First-principles data

CsLaSe4Sn (space group P2_1); a switching path (energies and Berry phases in r2SCAN+rVV10); ideal switching field: 8.3 MV/cm